Compound, Space group, System, Theory, WF [eV]
(001) tetragonal CrCu₈ surface, I4/mmm, 3.6 Å film, r2SCAN, 4.53